* monoclinic ZrO2 (space group P21/c), Ge on Zr's site next to interstitial O, charge +1, C1 symmetry: DFT (r2SCAN) d(O–O) at the defect 1.340 Å, total spin magnetic moment 1 μ_B
* F-terminated m-HfO2(-111) (18.3 F nm⁻²), C atom (bonded to 3 H and S) of intact adsorbed MeSH, surface coverage 0.76 nm⁻²: r²SCAN ΔSCF on r²SCAN+rVV10 geometries (remark: its lab check passed, but had no case like this; the surface is metastable, as it has a lower form; a bond of the surface opens) C 1s core-level binding energy (CLBE, from the surface's pre-adsorption vacuum level, aligned to one measured peak) 291.54 eV
* amorphous Si30B8O72 (borosilicate glass, 4 B : 15 Si), reaction Si-O + NH3 → Si-NH2 + H-O of one molecule with one Si-O bond, r(Si–O) = 1.62 Å, θ(Si–O–B) = 126°, one bond selected for low ETS, attacked Si CN = 4 (O), leaving O CN = 1 (B) + 1 (Si): PBE0-D3(BJ) on r²SCAN+rVV10 geometries (remark: the glass is a bond-switching model) calculated zone-center band gap of the bare supercell before adding the molecule 8.25 eV, calculated HOMO–LUMO gap of the reactant-complex cell at Γ 6.33 eV, calculated Γ-point band gap of the product supercell 7.39 eV
* ordered Hf0.5Zr0.5O2 (space group #7), N–Ti complex (NO–TiHf), polar orthorhombic phase, Hf and Zr in alternate (001) planes, charge 0, spin 1/2, on the O site with 2 Hf and 1 Zr at a mean 2.11 Å, about C1 symmetry, nucleus: Ti with 1 N at 1.94 Å and 6 O at 2.02 to 2.32 Å, part of the defect, 1.94 Å from the atom with the most spin: r²SCAN on HSE06 geometries (remark: transition-metal guests' couplings missed their lab check; this charge is never the stable one; in a test radical the isotropic part was over 25% off the all-electron value) A_iso(⁴⁷Ti) 6.75 MHz, dipolar hyperfine constant T for ⁴⁷Ti (A∥ = a_iso + 2T) -0.37 MHz
* c-boron nitride, Si–vacancy complex (SiB–VN), most stable configuration of each charge state: hybrid DFT (HSE06) (remark: not checked against measurements) lowest diagonal component of the elastic dipole tensor in its principal axes, for charge state +2 and a Fermi level at the valence band edge (positive if it swells the crystal) 3.0 eV, intermediate principal value of the elastic dipole tensor (positive = expansive) for charge state +2, Fermi level at the VBM 17.4 eV, P1 in the +2 charge state for EF = Ev (elastic dipole principal values ordered P1 ≥ P2 ≥ P3, positive for dilatation of the crystal) 17.4 eV
* β-phase Si3N4(0001) at coverages of 6.0 NH2 nm⁻² and 6.0 NH nm⁻², reaction N-Ta(NtBu)(NEt2)2* + N2H4 → N-Ta(NtBu)(NEt2)(NHNH2)* + HNEt2 (co-reactant's ligand exchange; following N-H* + Ta(NtBu)(NEt2)3 → N-Ta(NtBu)(NEt2)2* + HNEt2; the grafted Ta is bonded to one NH of the surface), simulation cell of area 1.50 nm²: transition-state theory on RPBE//r²SCAN+rVV10 (remark: r2SCAN+rVV10 missed its lab check on barriers; a higher saddle may lie on the way) log10(r/s⁻¹) per free site from the gas at 1 Torr and 100 °C -18.9, log10(r/s⁻¹) per free site from the gas at 1 Torr and 200 °C -14.7, log10(r/s⁻¹) per free site from the gas at 1 Torr and 300 °C -12.0, log10(r/s⁻¹) per free site from the gas at 1 Torr and 400 °C -10.0
* a-Si2N2O with coverages of 1.7 nm⁻² for NH2, 3.4 nm⁻² for OH and 3.4 nm⁻² for NH, etch step (*N)(*O)2SiF + H2O(g) → (*N)(*O)SiF(OH) + *OH (H2O breaking the Si-O back bond), initial Si coordination: F 1.59, O 1.62, O 1.62, N 1.70 Å, 1.62 Å bond broken, cell area 1.18 nm²: r²SCAN+rVV10 (remark: its edge-sharing tetrahedra may be unusually reactive; one patch of a glass that a learned potential made; one site of one small amorphous model; the surface is metastable, as it has a lower form) vibrational zero-point correction to the product energy with respect to the infinitely separated reactants 0.10 eV
* α-cristobalite SiO2(101) with 4.9 single silanols per nm², gain peak (mostly the antisymmetric C-H stretch of CH3 bonded to N; the higher in wavenumber of 2 such) in the infrared difference spectrum (after less before, reacting groups only, field normal to the surface, 20 cm-1 line width) of the step Hf-O-H* + Hf(NMe2)4 → Hf-O-Hf(NMe2)3* + HNMe2 (earlier: HfCl4 binds at O-H and loses Cl as HCl, then H2O replaces the grafted group's Cl with OH, releasing HCl (three times)), 1.6 nm² cell: r²SCAN+rVV10 (remark: such values missed their lab check in r2SCAN+rVV10; the product may have lower forms) band position (harmonic approximation) 3063 cm⁻¹
* Al2Sc (space group #227), unsupported 0.5-nm-thick nanosheet with (100) faces, made, 5 atomic planes, top and bottom surfaces terminated by aluminum: DFT (r2SCAN) density of states at the Fermi level 0.333 states/(eV atom)
* gas-phase reaction HfCp2Cl2 + Si(NH2)4 → Hf(NH2)CpCl2 + Si(NH2)3(cyclo[CHCHCHCHCH]), second reactant: a molecular model of an amino group; surface modeled: silicon nitride: ωB97X-D3(BJ) change in entropy from reactants to products at 298 K and 1 bar 54.3 J/(mol K), zero-point vibrational energy contribution to the heat of reaction -10.7 kJ/mol
* silver (111) surface, bare before adsorption, with 3.5 × 10¹⁴ Br atoms/cm² adsorbed, reaction Br(g) → Br(surface), cell area 0.86 nm²: r²SCAN+rVV10 (remark: this method missed its lab check) integral reaction energy at this coverage, averaged from zero coverage -3.14 eV
* amorphous oxide with a metal composition of In:Ga:Zn = 2:1:3, O atom (neighbours Zn at 1.94 Å (which has 4 O), Ga at 2.01 Å (5 O), Zn at 2.12 Å (4 O), In at 2.33 Å (6 O); 3.14 Å from the defect) at an O vacancy (charge +2; the missing O was bonded to 2 Ga and 2 Zn; nearest metals Ga at 1.9 Å, Zn at 2.4 Å, Ga at 2.4 Å, Zn at 2.5 Å and Zn at 3.6 Å), broadening width 1 eV, energies corrected to reproduce the experimental peak in ZnO: LAK with a full core hole on r²SCAN geometries (remark: such values missed their lab check; a learned potential made the glass; includes a lasting rearrangement of the glass) O K-edge onset energy (σ = 0.25 Mb) 531.73 eV, O K-edge XAS centroid (528–548 eV) 538.23 eV, O K-edge XANES peak energy (peak 1 of 4) 533.3 eV, position of the 2nd of 4 oxygen K-edge absorption peaks 535.9 eV, energy position of peak 3 of 4 in the O K-edge absorption spectrum 538.8 eV, position of the 4th of 4 absorption peaks at the O K edge 544.3 eV
* Si dangling bond (backed by three C) with B in place of the Si near the interface of SiO2 on the polar faces of 4H-SiC (model 3), 0.7 Å inside 4H-SiC from interface 1, SiO2/4H-SiC on the (0001) Si face: hybrid DFT (HSE06) (remark: one site in one model; this method missed its lab check) isotropic part of the 11B hyperfine tensor at the atom with the largest spin, charge state -1 38.3 MHz
* gas-phase dissociation YCl2(NMe2) → YCl(NMe2) + Cl: ωB97M-V//ωB97X-D3(BJ) (remark: not checked against measurements) bond dissociation energy at 0 K 5.48 eV
* alpha-quartz germanium dioxide (space group #152), Cu_i migration, path: the lowest for long-range travel along one line, charge +2: DFT (r2SCAN) (remark: not checked against measurements) migration barrier Em 0.19 eV
* HfO2 on InGaZn4O7 (both amorphous), Ga atom (bonded to 3 O at 1.81 to 1.84 Å and 1 N at 1.91 Å; bonded to the added N; 4.9 Å into the amorphous InGaZn4O7 from the interface) at N on O's site with added H (charge 0; 6.8 Å into the amorphous InGaZn4O7 from the interface) in a stack: PBEsol ΔSCF on HSE06 geometries (remark: atoms' shifts narrowly missed their lab check; one small model of the interface) Ga 2p BE shift (reference: mean peak position inside the amorphous InGaZn4O7, defect absent) -0.51 eV, initial-state (IS) core-level shift ΔEIS of Ga 2p, with the mean binding energy inside the defect-free amorphous InGaZn4O7 taken as zero -0.33 eV, Ga 2p final-state shift, referenced to the mean peak position in the interior of the pristine amorphous InGaZn4O7 -0.18 eV